Simulation summary

With r2SCAN meta-GGA, we obtain for the (0 0 1) face of calcium platinum copper silicide CaPtCuSi₂ in No. 119 (terminated by half a layer of Ca, with Si beneath) a vertical relaxation of surface calcium (negative towards the centre of the slab) of -0.26 angstrom.
Calculations on ordered GeTe₀.₈Se₀.₂ (1110) in No. 139 (Ge₅Te₄Se-terminated, with Ge₅Te₄Se beneath) with r2SCAN+rVV10 yield a vertical relaxation of surface tellurium (negative towards the centre of the slab) of 0.02 angstrom and a vertical relaxation of surface selenium (negative towards the centre of the slab) of -0.22 angstrom.
Calculations on the (01-12) surface of LiNbF6 in R-3 (ending in F over 2 F) with r2SCAN meta-GGA yield a vertical relaxation of surface fluorine (negative towards the centre of the slab) of 0.09 angstrom.
Calculations on the (213̄4) face of zirconium niobium oxide ZrNb₃O₆ in No. 148 (terminated by Zr₀.₅Nb₀.₅O₂ (out of ZrNb₃O₆), with Zr₀.₅Nb₂.₅O₄ (out of ZrNb₃O₆) and ZrNb₃O₆ beneath) with r2SCAN meta-GGA yield a vertical relaxation of surface niobium (negative towards the centre of the slab) of -0.02 angstrom and a vertical relaxation of surface zirconium (negative towards the centre of the slab) of -0.25 angstrom.
Calculations on Cu3Au-type Ir₃Zr (1 1 1) (Ir3Zr-terminated, with Ir3Zr beneath) with r2SCAN meta-GGA yield a vertical relaxation of surface zirconium (negative towards the centre of the slab) of -0.01 angstrom and a vertical relaxation of surface iridium (negative towards the centre of the slab) of -0.09 angstrom.
Calculations on the (0 1 0) face of scandium niobium germanide Sc₂Nb₃Ge₄ in No. 62 (Ge-terminated, with Sc beneath) with r2SCAN meta-GGA yield a vertical relaxation of surface germanium (negative towards the centre of the slab) of -0.04 angstrom.
Calculations on double perovskite TaAlCa₂O₆ (0 1 0) (terminated by half a layer of O, with half a layer of O, Ca, O, AlTa, O, Ca and 2 O beneath) with r2SCAN meta-GGA yield a vertical relaxation of surface oxygen (negative towards the centre of the slab) of -0.01 angstrom.
With r2SCAN meta-GGA, we obtain for the (0 0 1) face of barium iridium oxide Ba₂IrO₅ in No. 62 (Ba-terminated, with O beneath) a vertical relaxation of surface barium (negative towards the centre of the slab) of -0.16 angstrom.
Calculations on MgCaSiO₄ olivine (1 1 0) (SiO-terminated, with 2 O and O beneath) with r2SCAN meta-GGA yield a vertical relaxation of surface oxygen (negative towards the centre of the slab) of -0.06 angstrom and a vertical relaxation of surface silicon (negative towards the centre of the slab) of -0.42 angstrom.
Calculations on the (112) surface of Ba2Mg3In5 in P-4m2 (ending in 2 In over Ba2Mg3In) with r2SCAN meta-GGA yield a vertical relaxation of surface indium (negative towards the centre of the slab) of -0.21 angstrom.
With r2SCAN+U, we obtain for the (1 0 0) face of cobalt manganese oxide Co₂Mn₃O₈ in No. 31 (terminated by Mn (out of MnO), with O (out of MnO) and O beneath) a vertical relaxation of surface manganese (negative towards the centre of the slab) of -0.11 angstrom.
Calculations on intermetallic Eu₂In (1 0 1) in No. 62 (Eu-terminated, with In and 2 Eu beneath) with r2SCAN meta-GGA yield a vertical relaxation of surface europium (negative towards the centre of the slab) of -0.17 angstrom.
With r2SCAN meta-GGA, we obtain for D03 Fe₃Ge (1 1 0) (Fe₃Ge-terminated, with Fe₃Ge beneath) a vertical relaxation of surface germanium (negative towards the centre of the slab) of 0.13 angstrom.
Calculations on Li₂GeO₃ (1 1 0) in No. 36 (LiO-terminated, with LiGeO beneath) with r2SCAN meta-GGA yield a vertical relaxation of surface oxygen (negative towards the centre of the slab) of 0.06 angstrom and a vertical relaxation of surface lithium (negative towards the centre of the slab) of 0.02 angstrom.
Calculations on the (0 1 1) face of barium aluminum arsenide Ba₃Al₂As₄ in No. 62 (Ba-terminated, with As beneath) with r2SCAN+rVV10 yield a vertical relaxation of surface barium (negative towards the centre of the slab) of -0.15 angstrom.
Calculations on B33 NiTi (0 2 1) in No. 63 (Ni-terminated, with Ti beneath) with r2SCAN meta-GGA yield a vertical relaxation of surface nickel (negative towards the centre of the slab) of -0.10 angstrom.